According to HSE, AuIn2 (I4/mcm, tetragonal) has a softest optical mode frequency at q = 0 (negative if unstable) of 38.10 1/cm. At the PET-OMat-S (machine-learned potential) level, Ag2CdI4 (I-42m, tetragonal) (under biaxial strain of +2.4% in the (100) plane) shows a softest optical mode frequency at q = 0 (negative if unstable) of 28.79 1/cm. According to HISS, HfRhIrSn (F-43m, cubic) has a softest optical mode frequency at q = 0 (negative if unstable) of 28.92 1/cm. According to r²SCAN, HfZr2N (C2, monoclinic) (uniaxially strained by +1% along [100]) has a softest optical mode frequency at q = 0 (negative if unstable) of 92.23 1/cm. At the HSE level, Ga4AlP5 (I-4, tetragonal) shows a softest optical mode frequency at q = 0 (negative if unstable) of 119.9 1/cm. At the GGA-PBEsol level, HgPbF6 (R-3) shows a softest optical mode frequency at q = 0 (negative if unstable) of 74.58 1/cm. At the PET-OMat-S (machine-learned potential) level, CdZnHg2STe3 (Amm2, orthorhombic) (under biaxial strain of -1.6% in the (001) plane) shows a softest optical mode frequency at q = 0 (negative if unstable) of 18.14 1/cm. At the MACE-MPA-0 (machine-learned potential) level, Sr4ZnO5 (I4, tetragonal) shows a softest optical mode frequency at q = 0 (negative if unstable) of -99.71 1/cm. According to GFN1-xTB (tight binding), wurtzite GaN (under biaxial strain of +3% in the (10-10) plane) has a softest optical mode frequency at q = 0 (negative if unstable) of 98.64 1/cm. According to GGA-PBEsol, RhP (P6_3/mmc, hexagonal) has a softest optical mode frequency at q = 0 (negative if unstable) of 53.99 1/cm. According to rVV10, InSbSSe2 (P3m1, trigonal) has a softest optical mode frequency at q = 0 (negative if unstable) of 36.01 1/cm. At the PET-MAD-S 1.6 (machine-learned potential) level, BaCaAg2As2 (P-3m1, trigonal) (under biaxial strain of -1% in the (11-20) plane) shows a softest optical mode frequency at q = 0 (negative if unstable) of 57.46 1/cm. According to GGA-PBEsol, delafossite CuInO2 (R-3m, rhombohedral) (uniaxially strained by -1.5% along [11-20]) has a softest optical mode frequency at q = 0 (negative if unstable) of 125.0 1/cm. At the r²SCAN level, Zn4As2IBr (I-4) (-0.8% biaxial strain in the (100) plane) shows a softest optical mode frequency at q = 0 (negative if unstable) of 31.14 1/cm, an average ε∞ of 6.670 and a direction-averaged n(0) of 2.583. At the SevenNet-l3i5 (machine-learned potential) level, Mg2ThS4 (Cmmm, orthorhombic) shows a softest optical mode frequency at q = 0 (negative if unstable) of 61.42 1/cm. According to PET-MAD-S 1.6 (machine-learned potential), Li2AlBSe4 (I-4, tetragonal) has a softest optical mode frequency at q = 0 (negative if unstable) of 81.93 1/cm.